Calculated properties

Within DD-r2SCAN, Ca on Ga's site next to a vacancy of O in β-Ga2O3 [C2/m] (on the O site with 3 Ga neighbours at a mean 1.91 Å and the Ga site with 6 O neighbours at a mean 2.00 Å, net spin 0 μB at charge +1 and 1 μB at charge 0) (remark: one charge is never the lowest (negative U); one vibration describes it poorly; from an extrapolated curve; such values missed their lab check) is found to have a Huang–Rhys factor S for relaxation in charge state 0 from the geometry of charge state +1 of 92.
Within r2SCAN, Mg on Ge's site in alpha-quartz GeO2 [P3121] (net spin 0 μB at charge 0 and 1 μB at charge -1, in a metastable form at charge 0) (remark: it has rearranged away from the named sites; a lower electronic state was found; one vibration describes it poorly; from an extrapolated curve; such values missed their lab check) is found to have a Huang–Rhys factor S for relaxation in charge state -1 from the geometry of charge state 0 of 210.
B_i in c-boron nitride (overall spin moment 0 μB when the defect charge is +1, 1 μB when it is 0, metastable arrangement when it is +1) was studied in DD-r2SCAN (remark: one vibration describes it poorly; such values missed their lab check), where its Huang–Rhys factor S for relaxation in charge state +1 from the geometry of charge state 0 equals 11, its effective phonon energy at charge +1, +1/0 configuration coordinate equals 97 meV, its Huang–Rhys factor S for relaxation in charge state 0 from the geometry of charge state +1 equals 24 and its effective phonon energy at charge 0, +1/0 configuration coordinate equals 104 meV.
Within HSE06, a nearest-neighbor Zr_Si–V_Si pair in quartz (silica) [P3221] (overall spin moment 0 μB when the defect charge is -2, 1 μB when it is -3, metastable arrangement when it is -2) (remark: it has rearranged away from the named sites; the same atoms are lower as another defect; a lower electronic state was found; one charge is never the lowest (negative U); an unsure charge correction; one vibration describes it poorly; such values missed their lab check) is found to have a Huang–Rhys factor S for relaxation in charge state -2 from the geometry of charge state -3 of 51, an effective phonon energy at charge -2, -2/-3 configuration coordinate of 47 meV, a Huang–Rhys factor S for relaxation in charge state -3 from the geometry of charge state -2 of 280 and an effective phonon energy at charge -3, -2/-3 configuration coordinate of 15 meV.